| Compound | Space group | System | Method | Remark | Result |
|---|---|---|---|---|---|
| vacuum-separated HfO2 (100) slab containing 6 cation layers and constructed from the monoclinic structure (space group P21/c) | - | after adsorption of 2 HCl per 27 Å² on each of the two surfaces | LDA on r²SCAN+rVV10 geometries | not checked against measurements; sensitive to the arrangement of H | magnitude of the vacuum potential step across the slab 0.00 eV |
| individual molybdenum adatom on the surface of monolayer 1T-SnS2 | - | prior to any reaction with the substrate | rev-vdW-DF2 | the same calculation in r2SCAN+rVV10 missed its lab check | single-atom adsorption strength relative to the gas-phase atom (higher = more strongly bound) 4.89 eV |
| normal Si-Si bond with added hydrogen near the Si(001)/SiO2 interface in model 3 | - | at a depth of 1.6 Å in the Si from interface 1 | HISS | one site in one model; the defect moves or rebonds away from this site; not checked against measurements | detachment energy of hydrogen as a free atom, with the charge state staying at +1 3.18 eV; binding energy relative to an isolated H atom with the Fermi level at the Si valence band maximum (positive = bound) 2.31 eV |
| amorphous In-Ga-Zn-O (In:Ga:Zn = 1:1:2) | - | In atom (bonded to 6 O; 3.64 Å from the defect) at an O vacancy holding one H (charge -1; as H on metal; the missing O was bonded to 2 In and 2 Zn; nearest metals In at 1.7 Å, Zn at 1.9 Å, Zn at 2.0 Å, Zn at 2.6 Å and Zn at 3.3 Å) | r²SCAN | not checked against measurements; a learned potential made the glass; it may ionize in a larger cell; metals trap two of the electrons, and in HSE06 such forms are almost never as stable as charge +1; includes a lasting rearrangement of the glass; without the cell's charged background, about 0.2 eV higher per unit of positive charge; with the core hole its sign may differ | initial-state In 1s core-level binding energy shift relative to the In average in the defect-free film -0.07 eV; In 1s BE shift (initial state only, same atom, defective minus pristine) 0.10 eV |
| the reactant complex of the gas-phase reaction MoCl5 + Si(OH)(OSiH3)3 → Mo(OSi(OSiH3)3)Cl4 + HCl | - | doublet; second reactant: a molecular model of a lone silanol; surface modeled: silica | r²SCAN-D4//ωB97X-D3(BJ) | not checked against measurements | enthalpy change from the free reactants at 298 K -67.2 kJ/mol |
| the aqueous equilibrium [Pt(H2O)4]²⁺ + C6H5N3 ⇌ [Pt(C6H5N3)(H2O)3]²⁺ + H2O | - | ligand, in any protonation state: benzotriazole | PBE0-D3(BJ)/SMD//B3LYP-D4 with 12 explicit outer waters | the same calculation in ωB97M-V/SMD missed its lab check; the method's mean absolute error on like measurements is 2.2 log units | log10 K_assoc at T = 25 °C 11.5 |
| TaC | Fm-3m | one O atom captured by the C monovacancy, O coordination: 6 Ta, incl. E_f(V_C) vs. elemental C, O source: O2 gas | r²SCAN | not checked against measurements | E_sol (no ZPE) -2.46 eV; E_sol (with ZPE) -2.46 eV |
| amorphous In-Ga-Zn-O (In:Ga:Zn = 3:2:1) | - | Ga atom (bonded to 4 O; 2.96 Å from the defect) at interstitial H (charge -1; as H on metal; nearest metals In at 1.9 Å, In at 2.0 Å, Ga at 2.8 Å, Ga at 3.0 Å and In at 3.5 Å) | HSE06 on r²SCAN geometries | such values missed their lab check; a learned potential made the glass; the structure isn't a minimum in HSE06; usually not the lowest form at this charge | ⁷¹Ga NMR quadrupolar coupling parameter C_Q -25.8 MHz |